First-principles data

## In4P3As (space group P3m1)
r²SCAN results
harmonic mean of the directional hole effective masses: 0.161 m₀

## SrMg2Bi2 (space group C2/m)
WC results
remark: doubtful: it includes the strain energy of another functional's geometry
formation enthalpy: -0.55 eV atom⁻¹

## EuCdPb (space group P63mc)
MS-B86bl results
magnetic moment per atom: 2.35 μB/atom

## ZrTiWSi2 (space group Cmmm)
GGA-PBEsol results
speed of sound (longitudinal, polycrystalline): 6.575 km/s
transverse sound velocity vt of the polycrystalline aggregate: 3.883 km/s
θD^el: 512.5 K

## Al4As3Sb (space group I-42m), substitutional Se on the Sb site (Se_Sb), 1-in-4 replacement
r²SCAN results
ΔE_sub: -0.15 eV

## Fe6AlIn3Si6 (space group P1)
HSE results
computed electronic band gap: 0.87 eV

## BaAu2GaAl(100) surface (space group I-4m2), thickness t = 8.9 Å
HSE results
workfunction: 3.33 eV

## SrPd3CuB (space group P6/mmm), substitutional Ag on the Pd site (Ag_Pd), 1-in-18 replacement
SevenNet-0 (machine-learned potential) results
ΔE_sub: 1.06 eV

## CaIn2Ir4Sn4, (001) film, film thickness ~14 Å, plane indexed on the ordered lattice
HSE12 results
N(E) within ~0.2 eV of EF: 0.346 states/eV per atom

## AlB2-type ScB2 (space group P6/mmm)
r²SCAN results
unit-cell parameter a: 3.143 Å
unit cell dimension c: 3.526 Å
measured: a = 3.146, c = 3.517 Å (AlB2 type)

## Co2NiCuAl4 (space group Amm2), substitutional In on the Al site (In_Al) (site 1 of 2), 1-in-16 replacement
GAM results
N(E) within ~0.4 eV of EF: 0.564 states/eV per atom

## Hf2SnS5Se (space group P3m1), substitutional Br on the Se site (Br_Se), 1-in-4 replacement
HSE06+D3(BJ) results
remark: doubtful: it includes the strain energy of another functional's geometry
ΔE_sub: -0.02 eV

## WCr2(001) surface (space group I4/mmm), thickness t = 17.6 Å
PET-OMat-S (machine-learned potential) results
γ_surf: 3.14 J/m²

## V4Pd5(001) surface (space group I4/mmm), thickness t = 7.4 Å
HSE results
computed electronic band gap: 0.00 eV

## Fr2SnI4 (space group I4/mmm), (100) surface, 12.3 Å film
HSE12s results
computed min. direct gap: 1.783 eV

## BaSr2RuO5 (space group Imm2)
r²SCAN results
N(E) within ~0.4 eV of EF: 0.310 states/eV per atom
near-EF spin polarization: -34.82 %
maximum site-projected spin moment: 0.529 μB

## GaAl2As3 (space group Pm)
optB88-vdW results
computed largest energy gap near the Fermi level: 1.272 eV
computed E_gap (HOMO-LUMO): 1.272 eV

## chalcopyrite CdSnP2 (space group I-42d), substitutional Ca on the Sn site (Ca_Sn), 1-in-10 replacement
GGA-PBEsol results
remark: doubtful: the moment doesn't fit the electron count, so bands are partly filled on this k-mesh
computed largest energy gap near the Fermi level: 0.418 eV
computed E_gap (HOMO-LUMO): 0.000 eV
measured: undoped CdSnP2 (chalcopyrite, I-42d): band gap = 1.17 eV (direct, lowest interband transition A)

## MnNi5P (space group P4/mmm), neutral P monovacancy (V_P), supercell size: 28 atoms
GGA-PBEsol results
N(E) within ~0.4 eV of EF: 1.089 states/eV per atom
near-EF spin polarization: 25.47 %
net spin magnetisation per cell: 14.86 μB
maximum site-projected spin moment: 3.161 μB

## Nb2W2S7Te (space group P3m1)
rev-vdW-DF2 results
N(E) within ~0.4 eV of EF: 0.435 states/eV per atom

## Pt2Ni5Al7 (space group P2/m)
PBEsol+DMFT results
maximum PM-phase persistent d-shell moment: 0.044 μB
largest instantaneous d-shell magnetic moment: 0.931 μB
QP mass enhancement: 1.117

## GeBiSbTe4 (space group Cm)
rev-vdW-DF2 results
mean atomic volume: 32.5 Å³ per atom

## Rb2Li2ZrTe4 (space group C2), neutral Zr-on-Li antisite (Zr_Li) (site 2 of 2), supercell size: 36 atoms
mBEEF results
net spin magnetisation per cell: 1 μB
maximum site-projected spin moment: 0.231 μB

## PaCl4 (space group I41/amd)
mTASK results
maximum site-projected spin moment: 1.077 μB

## ZnHg3Te4 (space group Pmn21)
GGA-PBEsol results
formation enthalpy: -0.20 eV atom⁻¹

## IrNiO4, (010) film, about 12 Å thick ({110} on the underlying tetragonal axes), with C for the outermost O
GGA-PBEsol results
average nearest-neighbour interatomic distance: 1.872 Å
geometric thickness (center to center of the outermost atoms): 11.81 Å
dNN between a substituted site and the rest of the film: 1.833 Å

## RhCo2Ni2Al5 (space group P4/mmm)
PBEsol+DMFT results
maximum PM-phase persistent d-shell moment: 0.262 μB
largest instantaneous d-shell magnetic moment: 1.334 μB
QP mass enhancement: 1.393

## MgSc6Ir5(001) surface (space group Immm), thickness t = 20.6 Å
vdW-DF2 results
workfunction: 4.09 eV

## Nb5Cu(110) surface (space group P4/mmm), thickness t = 9.3 Å
HSE results
remark: doubtful: it includes the strain energy of another functional's geometry
γ_surf: 2.32 J/m²

## Cr3Al4 (space group I4/mmm)
GGA-PBEsol results
elastic stiffness coefficient c13: 109.3 GPa
elastic stiffness coefficient c33: 191.2 GPa
elastic stiffness coefficient c44: 142.5 GPa
maximum site-projected spin moment: 1.837 μB
Poisson's ratio from the Hill-averaged bulk and shear moduli: 0.230
speed of sound (longitudinal, polycrystalline): 7.681 km/s

## LaIrAl2(11-20) surface (space group R3m), thickness t = 8.7 Å
vdW-DF3-opt2 results
remark: doubtful: it includes the strain energy of another functional's geometry
γ_surf: 1.38 J/m²

## Ta3WS7Se (space group Cm)
rev-vdW-DF2 results
N(E) within ~0.4 eV of EF: 0.507 states/eV per atom